Nb₁₅Ru (Pm3̄m, no. 221), neutral V_Nb center (site 1 of 4), 32-atom cell
functional: r2SCAN+D3(BJ)
density of states within about 0.4 eV of the Fermi level: 1.131 states/eV per atom

LaPt3Sn (P2), Al substituting for Sn, 1 in 6
functional: PBEsol
remark: doubtful: it relaxed to a cell whose proportions differ from the given one's by over 8%
density of states within about 0.4 eV of the Fermi level: 0.410 states/eV per atom

TaW2Mo (F-43m)
functional: HSE06
density of states within about 0.4 eV of the Fermi level: 0.371 states/eV per atom

Nb4N5 (I4/m), Hf substituting for Nb, 6.25% Hf
functional: r²SCAN
density of states within about 0.4 eV of the Fermi level: 0.207 states/eV per atom

HfPt₄In (P2₁/m, no. 11)
functional: HSE06
density of states within about 0.4 eV of the Fermi level: 0.244 states/eV per atom

Fe₄PdNi₇ (P1̄, no. 2)
functional: r2SCAN+rVV10
density of states within about 0.4 eV of the Fermi level: 0.777 states/eV per atom
spin polarisation near the Fermi level: -64.72 %
largest spin moment on one atom: 3.103 μB

Ba₃Pt₇Cu₂ (R3̄m, no. 166), neutral V_Pt center (7-fold site), 36-atom cell
functional: WC
density of states within about 0.4 eV of the Fermi level: 0.441 states/eV per atom

Hf₆CrPb₂ (P6̄2m, no. 189)
functional: vdW-DF-cx
density of states within about 0.4 eV of the Fermi level: 0.852 states/eV per atom

Zr₂AuAg (I4/mmm, no. 139), Pt_Au center, 1 in 8
functional: HSE06
density of states within about 0.4 eV of the Fermi level: 0.844 states/eV per atom

Hf₂Ti₂VN₅ (R3̄m, no. 166)
functional: HSE06
density of states within about 0.4 eV of the Fermi level: 0.347 states/eV per atom

Nb₃Pd (Pm3̄n, no. 223), neutral V_Pd center, 32-atom cell
functional: HSE06
density of states within about 0.4 eV of the Fermi level: 0.808 states/eV per atom

Fe₆Co₂Pd₃Ni (P4mm, no. 99), Cr_Fe center (site 3 of 6), 16.7% Cr
functional: LDA
density of states within about 0.4 eV of the Fermi level: 1.103 states/eV per atom
spin polarisation near the Fermi level: -28.79 %
net spin moment of the cell: 16.99 μB
largest spin moment on one atom: 2.690 μB